Calculated properties

ScInAl2N4 (space group P2/m) by GW (G₀W₀@PBE) => theoretical band gap E_g 3.01 eV
Y6AlC2Pb (space group P4/mmm), (001)-plane biaxial strain: -2% by DFT (LDA) => a-axis lattice constant 4.707 Å, length of lattice vector c 9.677 Å, volumetric mass density 6.132 g/cm^3, mean nearest-neighbour distance 2.562 Å, shortest Y–neighbor distance in the first coordination shell 2.354 Å, longest Y bond length in the first coordination shell 2.430 Å
SiGe (space group P3m1), at 4 GPa by DFT-PBEsol => minimum optical phonon frequency ω_min at the Γ point (imaginary modes negative) 50.12 cm⁻¹
TaTiRu2 (space group P4/mmm), (100)-plane biaxial strain: +1.5% by DFT-PBEsol => mean atomic volume 15.0 Å³ per atom
Pb2SSe, sheet, under an in-plane biaxial strain of +2% by HSE06@PBE => theoretical band gap E_g 1.86 eV
BaPbSn2O6 (space group Amm2), (100)-plane biaxial strain: -1.5% by DFT (r2SCAN) => longest Pb bond length in the first coordination shell 2.454 Å, perpendicular strain ε_⊥ along the (100) normal 0.973 %
V2FeAu (space group P4/mmm) by MACE-MPA-0 (machine-learned potential) => mean atomic volume 14.2 Å³ per atom
ScIn2AlO6 (space group R3), (0001)-plane biaxial strain: -1.2% by DFT-PBEsol => a-axis lattice constant 5.212 Å, length of lattice vector c 14.21 Å, volumetric mass density 5.923 g/cm^3, mean nearest-neighbour distance 1.979 Å, shortest In–neighbor distance in the first coordination shell 2.091 Å, longest In bond length in the first coordination shell 2.266 Å